Computed values

Compound, Symmetry, System, Theory, Result, observed
intermetallic Mg2CoNiIr2, Ama2, -, r2SCAN, ρ 10.50 g/cm3; formation energy with respect to competing phases 29 meV per atom; E_coh 4.77 eV per atom; Fermi-level density of states 0.42 per eV per atom, -
Ti2SnO6 (titanium tin oxide), Imma, -, r²SCAN+U, ρ 4.69 g/cm3; formation energy with respect to competing phases 48 meV per atom, -
intermetallic Rh4SnBi, Pmn2_1, -, r²SCAN+rVV10, ρ 12.59 g/cm3; formation energy with respect to competing phases 86 meV per atom; E_coh 5.07 eV per atom; Fermi-level density of states 0.82 per eV per atom, -
Ni(NO3)2, P2_1/c, -, r²SCAN+U+rVV10, ρ 3.29 g/cm3; formation energy with respect to competing phases -136 meV per atom, -
WIr8Tl, I4/mmm, -, r2SCAN, ρ 19.69 g/cm3; formation energy with respect to competing phases 115 meV per atom; E_coh 6.74 eV per atom; Fermi-level density of states 0.66 per eV per atom, -
SrIn2S4 (strontium indium sulfide), Pnma, -, r²SCAN+rVV10, ρ 4.74 g/cm3; formation energy with respect to competing phases -46 meV per atom; E_coh 4.10 eV per atom, -
Ag4Zn7Al4SnTe16, P1, spin-paired calculation, HSEsol, ρ 5.57 g/cm3, -
GaVO4 (gallium vanadium oxide), P-1, -, r2SCAN, ρ 4.08 g/cm3; formation energy with respect to competing phases -20 meV per atom; E_coh 5.48 eV per atom, -
Sc4Hf2C5, P2/m, -, r2SCAN, ρ 6.43 g/cm3; formation energy with respect to competing phases 74 meV per atom; E_coh 6.81 eV per atom; Fermi-level density of states 0.35 per eV per atom, -
Ge2Ir2O3, P-1, -, r2SCAN, ρ 9.63 g/cm3; formation energy with respect to competing phases 219 meV per atom; E_coh 5.36 eV per atom; Fermi-level density of states 0.31 per eV per atom, -
OsPt3Sb3As3Te2, P1, -, r²SCAN+rVV10, ρ 10.76 g/cm3; E_coh 4.48 eV per atom; Fermi-level density of states 0.057 per eV per atom, -
Mg2SnO4 (magnesium tin oxide), R-3m, spin-paired calculation, r²SCAN+rVV10, ρ 4.88 g/cm3; E_coh 5.00 eV per atom, Mg2SnO4 (Fd-3m): density = 4.74 g/cm³